With HSE06, on the structure from r2SCAN+U, we obtain for Cu2Ti2SnO8 (C2/m) an electronic permittivity of 4.56.